The dilute limit of Sn doping in η-Mo3Fe3N (Fd-3m) was studied in DFT-r2SCAN (remark: it replaces Fe; with a chemical potential of 0.0 eV for the replaced atom), where its heat of solution from its element equals 0.37 eV.
O on the Se site in rhombohedral TeSe2 (R-3m) (in the growth that favours it most) was studied in r2SCAN+rVV10 with HSE06 band edges, where its formation energy with Fermi level in mid gap equals 0.73 eV.
W on the Nb site in tetragonal rubidium niobate (P4mm) was studied in DFT-HSE06, where its transition level above valence band (+1/0) equals 3.05 eV and its transition level below conduction band (+1/0) equals 0.01 eV.
A (10-10)-oriented surface of D88 Zr5Si3 (outermost layer ZrSi, subsurface Zr and, on the other side, outermost layer Zr, subsurface Zr and Si) was studied in DFT-r2SCAN, where its mean surface energy equals 2.16 J/m² and its mean tensile surface stress averaged over directions equals 1.2 N/m.
Br migration by the interstitial mechanism in C (Fd-3m) (diamond-cubic, charge +1) was studied in DFT-HSE06, where its migration barrier (in all three dimensions) equals 5.53 eV.
Zr on Hf's site next to a vacancy of O in monoclinic HfO2 (P21/c) was studied in DFT-HSE06 (remark: another spin is within 0.1 eV), where its net spin moment (charge -2) equals 0 μB.
Within DFT-r2SCAN, a (110)-oriented surface of monoclinic manganese tetraphosphide (Cc) (outermost layer P, subsurface P, P, P and MnP2) is found to have a work function of 5.25 eV.
A missing F atom in orthorhombic barium fluorozirconate (Cmme) (site 16o at 0.19 0.13 0.75, in the growth that favours it most) was studied in r2SCAN with HSE06 band edges, where its formation energy with Fermi level in mid gap equals -1.92 eV.
A (0001)-oriented surface of trigonal MnTi2S6 (P-3m1) (outermost layer S, subsurface Ti, S, S and Mn) was studied in r2SCAN+rVV10, where its moment within spheres of topmost atoms (Mn) equals 3.04 μB.
Within r2SCAN+rVV10 with HSE06 band edges, Cl on the S site in monoclinic Hf2TeS6 (C2/m) (site 4i at 0.49 0 0.74) is found to have a zero phonon line (hole capture at charge -1) of 1.21 eV, a relaxation energy (hole capture at charge -1) of 0.68 eV, a mean phonon energy (hole capture at charge -1) of 19 meV, a lower bound on the Huang Rhys factor (hole capture at charge -1) of 35.4, a classical barrier to nonradiative capture (hole capture at charge -1) of 0.11 eV and an emission peak if radiative (hole capture at charge -1) of 0.54 eV.
A (010)-oriented surface of orthorhombic Cs2SiAs2 (Ibam) (outermost layer Cs, subsurface As, from the bulk band edges) was studied in r2SCAN+rVV10, where its ionization potential equals 2.12 eV.
Within r2SCAN with HSE06 band edges, N on the O site in monoclinic Cs5BiMo4O16 (C2/c) (site 8f at 0.19 0.37 0.26, in the growth that favours it most) is found to have a formation energy with Fermi level at valence band top (charge +3) of 0.51 eV, a formation energy with Fermi level at valence band top (charge +2) of 0.43 eV, a formation energy with Fermi level at valence band top (charge 0) of 3.34 eV and a formation energy with Fermi level at valence band top (charge -1) of 5.12 eV.